{"compound": "Y3Zn9Si2", "space_group": "No. 71", "method": "r2SCAN meta-GGA", "reflectivity (450 nm) [%]": 56, "reflectivity (550 nm) [%]": 55, "reflectivity (633 nm) [%]": 56, "reflectivity (650 nm) [%]": 56}
{"compound": "Ti2FeIrSb2", "space_group": "R3m", "method": "r2SCAN meta-GGA", "volume per atom [Å3/atom]": 18.6}
{"compound": "ScRuCuAl", "space_group": "No. 47", "method": "r2SCAN meta-GGA", "volume-normalized absorption cross section of a small nanosphere in water (400–700 nm) [μm²/μm³]": 16, "volume-normalized absorption cross section of a small nanosphere in water (700–1350 nm) [μm²/μm³]": 6.6}
{"compound": "RbBe4P3", "space_group": "No. 123", "method": "r2SCAN meta-GGA", "effective hole mass parallel to the ab plane [m₀]": 0.29, "c-axis hole mass mh,c [m₀]": 7.5}
{"compound": "Y3Mg3CuGe2", "space_group": "No. 189", "method": "r2SCAN meta-GGA", "Ge 4p orbital occupancy per atom": 3.6, "occupied Ge 4p band center relative to the Fermi level [eV]": -2.50}
{"compound": "Sc2CoIr", "space_group": "P4/mmm", "method": "r2SCAN meta-GGA", "m(Sc) [Bohr magnetons]": -0.22, "m(Co) [Bohr magnetons]": 1.24}
{"compound": "NaPtCl5", "space_group": "C2/c", "method": "r2SCAN+rVV10", "shortest Pt–Cl distance [Å]": 2.33, "shortest Na–Cl distance [Å]": 2.77}
{"compound": "C24H16CuF6O4", "space_group": "No. 2", "method": "r2SCAN+rVV10", "E_f [eV/atom]": -0.42}